First-principles data

Compound; Space group; System; Theory; Remark; Result
delafossite CuYO2; R-3m; (11-20) surface, 7.0 Å film; DFT (PBE); -; surface energy 0.9 J/m²
Al6TaTi; Cmmm, No. 65; neutral N interstitial (N_i), 32-atom cell, chemical potentials of the pure elements; PET-OMAD-S (machine-learned potential); -; formation energy -0.2 eV
(10-10)-oriented CuAl2 surface; P-3m1, No. 164; thickness t = 10.0 Å; DFT (PBE); -; density of states within about 0.2 eV of the Fermi level 0.356 states/eV per atom
Bi2Sb2S3Te3; Cm, No. 8; 2D sheet, N = 2 layers; DFT-LDA; -; ionization potential 5.3 eV
(10-10)-oriented TiSiC2 surface; P63mc, No. 186; thickness t = 11.2 Å; DFT (PBEsol); -; ionization potential 4.9 eV
SiGeC2; P-4m2, No. 115; -; CHGNet 0.3.0 (machine-learned potential); -; "shear modulus (Hill average) 48.36 GPa; Young's modulus (Hill average) 130.8 GPa; energy of mixing from SiC and GeC in the F-43m structure -20.78 meV/atom; Poisson's ratio (Hill average) 0.353; longitudinal speed of sound in a polycrystal 6.809 km/s; transverse speed of sound in a polycrystal 3.247 km/s"
cubic antiperovskite Ca3GeO; -; -; DFT (PBEsol); doubtful; "shear modulus (Hill average) 51.80 GPa; Young's modulus (Hill average) 122.1 GPa; elastic constant C11 131.4 GPa; elastic constant C12 29.29 GPa; elastic constant C44 52.31 GPa; Poisson's ratio (Hill average) 0.179"
Al4Ga4P3As5; Pm, No. 6; Cd dopant on a Ga site (Cd_Ga) (site 4 of 4), 1 out of 8; DFT (PBEsol); -; "lattice constant a 6.811 Å; lattice constant b 3.962 Å; lattice constant c 13.06 Å; mean distance from the doped site to its 4 nearest neighbours 2.533 Å; change in volume per atom 1.115 %"
(100)-oriented Al5NP4 surface; Imm2, No. 44; thickness t = 3.7 Å; DFT (PBE); -; "mean distance to the nearest neighbour 2.109 Å; distance between the film's outermost nuclei 3.126 Å; shortest distance between two atoms 1.810 Å"
SnGeO4; I-4m2; -; HSE06 hybrid DFT; -; "calculated widest gap near the Fermi level 3.156 eV; calculated gap between filled and empty levels 3.156 eV"
Al4TeSeS2; -; neutral Te vacancy in a sheet, 32-atom cell; r2SCAN meta-GGA; doubtful; ionization potential 5.6 eV
Cs4Au6S5; P31m; neutral S vacancy (3-fold site), 30-atom cell, from the pure elements; DFT (PBEsol); -; formation energy 1.6 eV
SnGeSe2; Pmc21, No. 26; -; r2SCAN+rVV10; doubtful: it includes the strain energy of another functional's geometry; formation energy -0.3 eV per atom
PtBa2H6; Cmce, No. 64; -; AM05; -; formation energy -0.7 eV per atom
C7Si; P3m1, No. 156; -; DFT (PBEsol); -; "lattice constant a 2.654 Å; lattice constant c 8.871 Å; density 3.443 g/cm³; mean distance to the nearest neighbour 1.572 Å; shortest distance between two atoms 1.517 Å"
(110)-oriented AlZnMn2 surface; P4/mmm, No. 123; thickness t = 5.8 Å; DFT (PBE); -; "mean distance to the nearest neighbour 2.605 Å; distance between the film's outermost nuclei 4.107 Å; shortest distance between two atoms 2.585 Å"